DFT results

Formula; Symmetry; System; Method; Result
Ga2Al3AsSb4 (010) surface; Cm; 6.4 Å film; PET-OMat-S (machine-learned potential); surface energy 0.53 J/m²
MgCdZn4O6 (100) surface; C2/m; 19.5 Å film; r²SCAN; "mean distance to the nearest neighbour 2.117 Å; distance between the film's outermost nuclei 17.60 Å; shortest distance between two atoms 2.045 Å"
TiMo3; -; (010) film, about 9 Å thick ({110} on the underlying cubic axes), with Ta for the outermost Ti; PBEsol; work function 4.69 eV
Ba2YMoO6; Fm-3m; (110) surface, 5.9 Å film; PBEsol; work function 3.07 eV
Cd4Zn2S3Se3; Cm; neutral Se-site vacancy (site 1 of 3), 36-atom cell; r²SCAN; "mean outward shift of the defect site's first shell of neighbours -0.348 Å; largest shift of a host atom 0.682 Å"
ScInGaN3; Cc; substitutional Ti impurity at the Sc site, 1 in 6; SevenNet-0 (machine-learned potential); substitution energy 0.08 eV
Fe2PdAl2B2; Cmmm; neutral B-site vacancy, 35-atom cell; PBEsol; "density of states within about 0.4 eV of the Fermi level 0.465 states/eV per atom; spin polarisation near the Fermi level 0.12 %; largest spin moment on one atom 1.019 μB"
Ga6AlAs7; R3; neutral As-site vacancy (site 3 of 3), 42-atom cell, from the pure elements; r²SCAN; formation energy 3.90 eV